First-principles data

Formula & Symmetry & Method & Calculated band gap [eV] \\
\hline
Cs2Pt intermetallic & P6_3/mmc, hexagonal & HSEsol & 2.49 \\